compound	case	theory	remark	result
otherwise hydrogen-saturated 2×1 germanium (001) surface	band of the symmetric Si-H stretch of SiH3 bonded to Ge (2 modes per cell) at the reacting site after the step Si2H6(g) → SiH3* + SiH3* (at the two atoms of one dimer (bare Ge and bare Ge)), 2.6 nm² surface cell	rev-vdW-DF2	not checked against measurements; the product may have lower forms	infrared intensity I_⊥ (per cell, field perpendicular to the surface plane) 35 km/mol
a-SiO2 surface at a coverage of 4.1 OH/nm²	band of the Si-O stretch of O bonded to Hf and Si (the lower in wavenumber of 2 such; one mode per cell) at the reacting site after the step O-H* + O-Hf(NEtMe)3* → (O)2Hf(NEtMe)2* + HNEtMe (earlier: Hf(NEtMe)4 binds at O-H and loses NEtMe as HNEtMe), 1.5 nm² surface cell	DFT-PBEsol	not checked against measurements; one small patch, and a learned potential made the glass; the product may have lower forms; rough, from few k-points	I_IR per cell (in-plane, x + y) 700 km/mol
hydroxylated α-Al2O3(0001), with 15.3 bridging OH per nm²	band of the antisymmetric Si-H stretch of SiH3 bonded to O (2 modes per cell) at the reacting site after the step O-H* + SiH3(NSi2H6) → O-SiH3* + disilazane, 1.4 nm² cell	r²SCAN+rVV10	not checked against measurements; the product may have lower forms	infrared intensity I_⊥ (per cell, field perpendicular to the surface plane) 1.5 km/mol
β-Si3N4(0001) with 6.0 NH2 and 6.0 NH per nm²	band of the symmetric N-H stretch of weakly hydrogen-bonded NH2 bonded to Si (2 modes per cell) at the reacting site before the step N-H* + SiMe3Cl → N-SiMe3* + HCl, 1.5 nm² cell	r²SCAN+rVV10	not checked against measurements	infrared intensity I_⊥ (per cell, field perpendicular to the surface plane) 0.0 km/mol